Computed values

Within HISS, MoNi in P4/mmm (on the lattice of MoIr) (remark: doubtful: the cells may be in different spin or electronic states, so their differences needn't come from the stated change) is found to have a frequency of the lowest Γ-point optical mode (negative values denote imaginary frequencies) of 171.0 cm⁻¹.

Within SevenNet-0 (machine-learned potential), L12 Ir₃Ti in Pm3̄m (+2% biaxial strain in the (001) plane, other dimensions held) is found to have a frequency of the lowest Γ-point optical mode (negative values denote imaginary frequencies) of 63.52 cm⁻¹.

Within PET-MAD-S 1.6 (machine-learned potential), MoN₃Ta₂ in R32 (+2% uniaxial strain along [0001]) is found to have a frequency of the lowest Γ-point optical mode (negative values denote imaginary frequencies) of 173.4 cm⁻¹.

Lu₂NiRh in P4/mmm was studied in PBEsol, where its frequency of the lowest Γ-point optical mode (negative values denote imaginary frequencies) equals 73.14 cm⁻¹.